{"compound": "ordered SrSi0.5Ge0.5H6", "space_group": "R-3m, no. 166", "system": "biaxial ε_∥ = +1.2%, (0001) plane", "method": "r²SCAN", "volume per atom [Å^3/atom]": 10.2}
{"compound": "MnMg3O4", "space_group": "Pmmm, no. 47", "method": "MACE-MPA-0 (machine-learned potential)", "volume per atom [Å^3/atom]": 10.3}
{"compound": "Cr4WC4N", "space_group": "R-3m", "method": "HSE06", "computed band-gap energy [eV]": 0.00}
{"compound": "Cd2AgCu3Si2Se8", "space_group": "C2, no. 5", "method": "OFR2", "m_e* [m_e]": 0.08}
{"compound": "NiCo2Ti", "space_group": "I-4m2, no. 119", "method": "GAM", "remark": "doubtful", "volume per atom [Å^3/atom]": 12.0}
{"compound": "NiCoB2", "space_group": "Pmc2_1, no. 26", "method": "HSE06", "electronic density of states near the Fermi level (within about 0.2 eV) [states/eV per atom]": 0.399}
{"compound": "KHgBr3", "space_group": "Pm-3m", "system": "on the lattice of TlHgBr3", "method": "PBEsol", "electronic density of states near the Fermi level (within about 0.2 eV) [states/eV per atom]": 0.168}
{"compound": "RuCr3Mo2Mn2", "space_group": "Pmmm, no. 47", "system": "at a pressure of 9 GPa", "method": "MACE-MPA-0 (machine-learned potential)", "volume per atom [Å^3/atom]": 12.9}
{"compound": "Y4CoTe3", "space_group": "Cmmm", "method": "r²SCAN", "E_form [eV atom⁻¹]": -1.16}
{"compound": "silver(I) cyanide", "space_group": "R3m, no. 160", "method": "r2SCAN+D3(BJ)", "stiffness matrix element C44 [GPa]": -0.65}
{"compound": "ordered Ga0.2Al0.8P0.4Sb0.5As0.1", "space_group": "C2, no. 5", "method": "HSE06", "length of lattice vector a [Å]": 5.826, "length of lattice vector b [Å]": 29.24, "lattice parameter c [Å]": 5.826, "density ρ [g cm⁻³]": 3.892, "average nearest-neighbor distance [Å]": 2.480, "cell angle beta (conventional cell) [degrees]": 90.04}
{"compound": "LaPbO2Br", "space_group": "I4mm", "method": "SevenNet-l3i5+D3(BJ) (machine-learned potential)", "E_form [eV atom⁻¹]": -2.37}